| Compound | Symmetry | Functional | Occupation n_5s per In atom | Occupied In 5s band center relative to the Fermi level [eV] | Occupation n_5p per In atom | Occupied In 5p band center relative to the Fermi level [eV] | Occupation n_3p per Al atom | Occupied Al 3p band center relative to the Fermi level [eV] |
|---|---|---|---|---|---|---|---|---|
| cubic LaYInAl | F$\bar{4}$3m, No. 216 | r²SCAN | 1.2 | -5.69 | 2.0 | -1.91 | 2.0 | -1.76 |